Stillinger-Weber (force field) gives trigonal Cd₃Zn₃S₅Se (No. 156) an elastic stiffness constant C44 of 32.15 GPa, a Poisson's ratio (Hill) of 0.291, an isotropic aggregate V_P of 5.141 km s⁻¹, a speed of sound (shear waves, polycrystal) of 2.792 km s⁻¹ and a Debye temperature from elastic constants of 328.0 K.
r2SCAN meta-GGA gives BaCaTi2O6 (P4/mmm) an electron effective mass m* of 0.62 mₑ.